First-principles data

Compound  Case  Functional  Remark  Lowest-energy removal cost among the sites examined, any ligands taken off the surface [eV]
bare Mo(100) following sulfur adsorption, 15.2 × 10¹⁴ cm⁻² S added  removal of one surface atom as Mo(g), periodic surface cell, 0.79 nm² in area  r2SCAN+rVV10  not checked against measurements; a rebuilt layer, which a real surface needn't reach; an upper bound; r2SCAN+rVV10's magnetism here may be an artefact  7.13
monolayer MoS2, after replacing 8.6 S per nm² by F  removal of one surface atom as MoF6(g), 1.40 nm² cell  RPBE//r2SCAN+rVV10  not checked against measurements; a rebuilt layer, which a real surface needn't reach; an upper bound; its electronic state is in doubt  8.82